DFT results

| formula | symmetry | case | theory | remark | result |
|---|---|---|---|---|---|
| TiMo2B2 | P4/mbm | - | r2SCAN | - | shear modulus 203 GPa; Young's modulus 491 GPa |
| SrZrSe3 | Pnma | - | r2SCAN | - | electronic permittivity by r2SCAN 8.38 |
| Rb2InGe4As7 | Cm | - | r2SCAN+rVV10 | - | density 4.73 g/cm³; energy above competing phases 38 meV/atom; cohesive energy 3.26 eV/atom |
| Sr26InO27 | Fm-3m | - | r2SCAN0 | - | volume 16.9 Å³/atom |
| La3Pd7Ge4(123) surface | Immm | - | r2SCAN | on (123), with the saddle 0.69 eV below the gas | barrier to splitting gaseous H2S in r2SCAN 0.00 eV |
| PtTe | R-3m | - | vdW-DF-cx | - | net magnetic moment 0.00 μB/atom |
| MgSn2O3 | Pnma | - | HSE06 | - | computed band gap 1.62 eV |
| scheelite-type YVO4 | I41/a | Co on V's site | r2SCAN, against HSE06's band edges | - | defect's donor level, below the conduction-band bottom 3.52 eV; defect's acceptor level, above the valence-band top 1.64 eV; defect's deepest level, from the nearer band edge 1.64 eV |
| zircon-type yttrium arsenate | I4_1/amd | - | G0W0 with the Bethe-Salpeter equation (from r2SCAN) | - | computed optical gap by G0W0 and the Bethe-Salpeter equation 6.51 eV; energy of the lowest direct exciton by G0W0 and the Bethe-Salpeter equation 6.51 eV; computed binding energy of the exciton that the optical gap counts 0.76 eV |
| CrAu4 | I4/m | (231) surface | r2SCAN | - | surface energy 1.13 J/m2 |
| Sc5ZrC4 | C2/m | - | r2SCAN | the magnetic order is undecided | net magnetic moment 0.10 μB/atom |
| Fe5B3 | I4/mcm | - | r2SCAN | - | largest atomic moment 2.43 μB; magnetisation 1.89 T; size of the spin polarisation at Fermi level 19 %; lead of parallel spins over the best other order 103 meV per magnetic atom |
| K2ZnSb(SH)S3 | P-1 | - | derived from HSE06, and from the study of self-trapping (r2SCAN, with the carrier's self-interaction removed), with any spin-orbit correction | - | computed band gap, with any spin-orbit shift, less the depth of the self-trapped hole's level 2.73 eV |
| Sc36Co13In5 | C2/m | - | r2SCAN | - | formation energy -0.27 eV/atom |
| MgNiAl4 | Pmma | - | r2SCAN | - | mean energy of a set of vacancies 0.88 eV |
| GeBrF | Pnma | - | r2SCAN+rVV10 | - | net magnetic moment 0.00 μB/atom |